First-principles data

DFT (PBEsol) gives CdHg5Se2Te4 (C2) a polycrystalline shear modulus in the Voigt-Reuss-Hill approximation of 13.99 GPa, a Hill-averaged Young's modulus of 37.99 GPa, a frequency of the highest optical mode at Γ in the computed cell of 168.3 1/cm, an alloy formation enthalpy from the I-4m2 parent compounds Hg3SeTe2 and Cd3SeTe2 of -1.380 meV atom⁻¹, a Poisson's ratio (Hill) of 0.358 and a polycrystalline longitudinal sound velocity of 2.884 km s⁻¹.
DFT (PBEsol) gives KTl2TaO4 (Cm) ((001) in-plane biaxial strain of -0.5%) a calculated bandgap energy of 2.89 eV.
r2SCAN meta-GGA gives SnPbSi2O8 (Cmmm) a ΔHf of -2.00 eV/atom.
r2SCAN meta-GGA predicts that VAl (Cmmm) has a mean atomic volume of 14.0 Å^3/atom.
PET-OMAD-S (machine-learned potential) predicts that ZnSe (P3m1) (+3% biaxial strain in the (0001) plane, other dimensions held) has an E_strain of 17.47 meV atom⁻¹ and an average in-plane stress (tensile positive) of 3.905 GPa.
vdW-DF-cx predicts that Pb7Sn3 (C2/m) (remark: doubtful: it includes the strain energy of another functional's geometry) has a ΔHf of -0.02 eV/atom.
DFT (PBEsol) predicts that TiMo3 (P4/mmm) has a density of states N(E) averaged over approximately EF ± 0.2 eV of 0.783 states/eV per atom, a mean magnitude of the group velocity on the Fermi surface of 5.620 10⁵ m/s, a polycrystalline shear modulus in the Voigt-Reuss-Hill approximation of 82.22 GPa, a Hill-averaged Young's modulus of 221.2 GPa, a single-crystal elastic constant C11 of 335.7 GPa and a single-crystal elastic constant C12 of 218.3 GPa.
HSE06 hybrid DFT predicts that LuScIn4S8 (C2/m) has a density of states N(E) averaged over approximately EF ± 0.4 eV of 0.330 states/eV per atom.
r2SCAN meta-GGA predicts that Na2MgTiTe4 (P2/m) (remark: without LO-TO splitting) has a maximum zone-center phonon frequency (no LO-TO splitting) of 240 1/cm.
r2SCAN meta-GGA gives CsTiO6I (P312) (-3% biaxial strain parallel to (0001), zero out-of-plane strain) a calculated minimum vertical band gap of 2.891 eV.
PET-MAD-S 1.6 (machine-learned potential) gives La3O4At (P4/mmm) a lowest q = 0 optical phonon frequency ν_opt (minus sign if imaginary) of 40.33 1/cm.
rVV10 gives SnPtS2TeSe (C2/m) a polycrystalline shear modulus in the Voigt-Reuss-Hill approximation of 21.89 GPa, a Hill-averaged Young's modulus of 55.38 GPa, a frequency of the highest optical mode at Γ in the computed cell of 281.1 1/cm, an alloy formation enthalpy from the P2/m parent compounds SnPtS2Te2 and SnPtS2Se2 of -0.505 meV atom⁻¹ and a Poisson's ratio (Hill) of 0.265.